Calculated properties

PBEsol gives polar orthorhombic ZrO₂ (space group 29) with cation-site In at 6.25% and compensating O vacancies on 1.56% of the O sublattice ((001) film at 0% biaxial strain, one quasi-random Zr30In2O63 cell, uniform polarization reversal with oxygen crossing the cation planes, through Pbcm) (remark: not checked against measurements) an energy barrier for polarization reversal of 148.9 meV per formula unit, a ΔE between final and initial polarization states, E_final − E_initial, with dopants kept on their original sites of 10.8 meV per formula unit and a Ps along c (ΔP/2) of 66.9 μC/cm2.
PBEsol predicts that wurtzite GaN with Ca on 12.5% of the cation sites and Sn on 12.5% of the cation sites (stress-free, one quasi-random Ga36Ca6Sn6N48 cell, lowest unconstrained path found for polarization reversal in 48 formula units) (remark: not checked against measurements) has an energy barrier for polarization reversal of 77.4 meV per formula unit.
r2SCAN+rVV10 predicts that polar orthorhombic Hf₀.₇₅Zr₀.₂₅O₂ (space group 29) with cation-site Ca at 3.12% and compensating O vacancies on 1.56% of the O sublattice (stress-free, one quasi-random Hf23Zr8CaO63 cell, lowest unconstrained path found for polarization reversal in 32 formula units) (remark: not checked against measurements) has an energy barrier for polarization reversal of 52.2 meV per formula unit.
r2SCAN gives Pca2₁ Hf₀.₇₅Zr₀.₂₅O₂ with 3.12% Ge on the cation sites (stress-free, one quasi-random Hf23Zr8GeO64 cell, lowest unconstrained path found for polarization reversal in 32 formula units) (remark: not checked against measurements) an energy barrier for polarization reversal of 38.9 meV per formula unit.
PBEsol predicts that polar orthorhombic (Pca21) HfO2 with La on 12.5% of the cation sites and compensating vacancies on 3.12% of the O sites, with the dopants clustered on neighbouring sites (stress-free, Hf28La4O62 cell, uniform polarization reversal through the tetragonal structure) (remark: not checked against measurements; the polar phase is strongly distorted) has an energy barrier for polarization reversal of 12.6 meV per formula unit, a ΔE between final and initial polarization states, E_final − E_initial, with dopants kept on their original sites of 0.3 meV per formula unit and a Ps along c (ΔP/2) of 38.4 μC/cm2.
LDA gives HfO₂ (polar orthorhombic, No. 29) doped with Y on 3.12% of cation sites and H on 1.56% of anion sites (stress-free, one quasi-random Hf31YO63H cell, lowest unconstrained path found for polarization reversal in 32 formula units) (remark: not checked against measurements) an energy barrier for polarization reversal of 60.4 meV per formula unit.
PBEsol gives polar orthorhombic HfO₂ (space group 29) with cation-site Gd at 6.25% and compensating O vacancies on 1.56% of the O sublattice ((001) film at +3% biaxial strain, one quasi-random Hf30Gd2O63 cell, lowest unconstrained path found for polarization reversal in 32 formula units) (remark: not checked against measurements; the path passes a structure below both polar states; its saddle is one of uniform reversal) an energy barrier for polarization reversal of 19.9 meV per formula unit.
r2SCAN+rVV10 predicts that wurtzite GaN with In on 8.33% of the cation sites ((0001) film at -3% biaxial strain, one quasi-random Ga44In4N48 cell, lowest unconstrained path found for polarization reversal in 48 formula units) (remark: not checked against measurements) has an energy barrier for polarization reversal of 134.5 meV per formula unit.
LDA predicts that AlN (wurtzite), In content 16.7% and Y content 16.7% of cation sites (stress-free, one quasi-random Al32In8Y8N48 cell, lowest unconstrained path found for polarization reversal in 48 formula units) (remark: not checked against measurements) has an energy barrier for polarization reversal of 71.3 meV per formula unit.
LDA predicts that wurtzite GaN with Ca on 12.5% of the cation sites and Ge on 12.5% of the cation sites (stress-free, one quasi-random Ga36Ca6Ge6N48 cell, uniform polarization reversal through the layered hexagonal structure) (remark: not checked against measurements) has an energy barrier for polarization reversal of 380.2 meV per formula unit, a ΔE between final and initial polarization states, E_final − E_initial, with dopants kept on their original sites of -3.3 meV per formula unit and a Ps along c (ΔP/2) of 129.9 μC/cm2.
r2SCAN gives GaN (wurtzite), Li content 4.17% and Nb content 4.17% of cation sites (stress-free, one quasi-random Ga44Li2Nb2N48 cell, lowest unconstrained path found for polarization reversal in 48 formula units) (remark: not checked against measurements) an energy barrier for polarization reversal of 106.0 meV per formula unit.
r2SCAN predicts that polar orthorhombic Hf₀.₅Zr₀.₅O₂ (space group 29) with cation-site Sr at 6.25% and compensating O vacancies on 3.12% of the O sublattice ((111) film at -2% biaxial strain, one quasi-random Hf15Zr15Sr2O62 cell, uniform polarization reversal with oxygen crossing the cation planes, through Pbcm) (remark: not checked against measurements) has an energy barrier for polarization reversal of 128.8 meV per formula unit, a ΔE between final and initial polarization states, E_final − E_initial, with dopants kept on their original sites of 2.8 meV per formula unit and a Ps along c (ΔP/2) of 63.5 μC/cm2.